Calculated properties

compound & space group & theory & electron effective mass [m₀] \\
\hline
C$_{16}$H$_{24}$N$_{2}$NiO$_{10}$S$_{2}$ & P$\bar{1}$, #2 & r²SCAN+rVV10 & 34.00 \\
F$_{8}$InZn$_{2}$ & P$\bar{1}$, #2 & r²SCAN+rVV10 & 5.20 \\
K$_{3}$LiS$_{8}$U$_{3}$ & R$\bar{3}$m, #166 & r²SCAN+rVV10 & 4.70 \\
Cs2SrBr3Cl & Immm & r²SCAN+rVV10 & 0.40 \\
Rb$_{2}$CrCl$_{5}$·H$_{2}$O & Pnma, #62 & r²SCAN+U & 6.10 \\
Bi$_{2}$Br$_{2}$MgMnS$_{4}$ & C2/m, #12 & r2SCAN & 0.50 \\
H$_{2}$KO$_{4}$P & P2/c, #13 & r2SCAN & 0.53 \\
Al$_{2}$FeO$_{4}$ & P1, #1 & r²SCAN+U & 6.70 \\
alpha-Cl$_{2}$Mo & - & r²SCAN+U+rVV10 & 30.00 \\
C$_{2}$KO$_{6}$Yb & C2/c, #15 & r2SCAN & 24.00 \\
CaAg2SiSe4 & I222 & r²SCAN+rVV10 & 0.23 \\
BiCs$_{3}$O$_{4}$ & Imm2, #44 & r²SCAN+rVV10 & 0.61 \\
C$_{16}$H$_{14}$O$_{2}$S & P$\bar{1}$, #2 & r²SCAN+rVV10 & 9.90 \\
PbCdI2Br2 & C2/m & r²SCAN+rVV10 & 0.55 \\
La2Ti2O7 & Cmc21 & r2SCAN & 2.00 \\
CaCuLuSSe$_{2}$ & Cmcm, #63 & r2SCAN & 0.59 \\